DFT results

- gaseous VCpF, name: (cyclopentadienyl)fluorovanadium: ωB97X-D3(BJ) centre-to-ligand V–C distance 2.266 Å, vanadium–fluorine distance 1.823 Å, cyclopentadienyl–vanadium–fluorine angle 180 deg